Calculated properties

orthorhombic ordered Mg0.4Zn0.6O in Imm2, #44, -2% uniaxial strain along [100] / PBEsol / conduction-band effective mass: 0.24 m_0